First-principles data

Compound; Symmetry; Method; Formation energy per atom [eV/atom]
AlBe2MgP3; P63mc, #186; r²SCAN; -0.55
Mn2CoB; C2/m; r²SCAN; -0.17
MoBa2N2; P63/m, #176; r²SCAN; -0.74
InZr2TiN5; Cm; r²SCAN; -1.31
In5CuSr; P4/nmm, #129; r²SCAN; -0.21
Zr2GeO6; P42/nmc, #137; r²SCAN; -2.98
L12 Mn3Ge; Pm-3m; r²SCAN; -0.13
HfNa2S3; Cmcm, #63; HSE06; -1.50
Zr2CuN3; P-6m2, #187; r²SCAN; -1.29
FeBi; P-1; r2SCAN+rVV10; 0.07
Ti4Fe16AlSi11; I4/mmm; r²SCAN; -0.42
InErCs2Br2Cl4; P4/mnc, #128; r2SCAN+rVV10; -2.13
Cu3AlO6; Pmmn; r²SCAN; -1.23
NbGaSbO5; P-1, #2; r2SCAN+rVV10; -2.19
Au2GaSi2; P21/m; r²SCAN; -0.08
Hg2GeBi4; P3m1; r2SCAN+rVV10; 0.04
Y4Gd3CaBa4O15; Pm, #6; r²SCAN; -3.40
RuAl2O5; C2/c, #15; r²SCAN; -2.50
GaRhFeTi; F-43m, #216; revTPSS; -0.69
AuMg; I41/amd, #141; r²SCAN; -0.55
La3O4; P-3m1; r²SCAN; -3.42
RuRh2Te6; C2/m, #12; r2SCAN+rVV10; -0.44
V8B; Cmcm; r²SCAN; -0.20
Ni2MnLa; R-3m, #166; r²SCAN; -0.25